formula & symmetry & case & functional & remark & result \\
\hline
Ti5In & Amm2 & (010) surface, 7.3 Å film & LDA & doubtful: it includes the strain energy of another functional's geometry & surface energy per unit area 1.9 J/m2 \\
C$_5$GeSi$_6$ & Pm & neutral vacancy on the carbon sublattice (V$_\text{C}$) (site 4 of 5), 24-atom host supercell & HSE06 & - & average DOS within approximately ±0.4 eV of the Fermi level 0.092 states/eV per atom \\
TiIr5 & Cmmm & neutral Ti vacancy, 36-atom cell & HSE06 & - & average DOS within approximately ±0.4 eV of the Fermi level 0.629 states/eV per atom \\
Cu$_2$NiSn & P4/nmm & - & SOGGA11 & - & average DOS within approximately ±0.4 eV of the Fermi level 0.458 states/eV per atom \\
Bi$_4$CaY$_3$(1 1 0) surface & P2/c & 11.2-Å-thick slab & PBEsol & doubtful & average DOS within approximately ±0.2 eV of the Fermi level 0.634 states/eV per atom \\
fluorite-type PtSn2 & Fm-3m & Ir substituting for Pt, 1 in 8 & rev-vdW-DF2 & doubtful: it includes the strain energy of another functional's geometry & substitutional energy 0.4 eV \\
FrCdI3 & C2/m & - & r2SCAN & - & average volume per atom 50 Å3/atom \\
Ag$_9$Cu(1 0 1) surface & P4/mmm & 8.5-Å-thick slab & HSEsol & - & average DOS within approximately ±0.2 eV of the Fermi level 0.249 states/eV per atom \\
Ga3B2NP4 & R3m & - & PBEsol & without LO-TO splitting & highest phonon wavenumber at q = 0 (without LO–TO splitting) 726 cm^-1 \\
CoNiCu3Al5 & P4mm & (110) surface, 8.2 Å film & LDA & doubtful & E$_{vac}$ − E$_F$ 4.9 eV \\
WRu2Al & Fm-3m & (110) surface, 4.3 Å film & r2SCAN & - & average DOS within approximately ±0.2 eV of the Fermi level 0.499 states/eV per atom \\
Hf$_4$MnZn$_5$Zr$_2$ & Cm & - & r2SCAN+rVV10 & doubtful: it includes the strain energy of another functional's geometry & formation energy referenced to the Immm phases of Zr$_6$MnZn$_5$ and Hf$_6$MnZn$_5$ 2.112 meV/atom \\
Ca$_2$InLaS$_4$ & P2/m & - & HSE06 & - & m$_e$* 0.52 mₑ \\
Pd$_2$Ti & I4/mmm & iron substituting for palladium (Fe$_\text{Pd}$), 1 of 18 replaced & r2SCAN & - & average DOS within approximately ±0.4 eV of the Fermi level 0.639 states/eV per atom; spin polarisation in the vicinity of the Fermi level -9.31 %; total magnetization of the cell 2.871 μB; largest atomic spin magnetic moment 3.075 μB \\
Cu4Si & I4/m & (110) surface, 7.9 Å film & rev-vdW-DF2 & - & calculated band gap 0.0 eV \\
AgAl$_4$Ni$_3$ & P4/mmm & neutral vacancy on the nickel sublattice (V$_\text{Ni}$) (site 2 of 2), 32 atoms per supercell, pure elements as reference & r2SCAN & - & E$_f$ 1.2 eV \\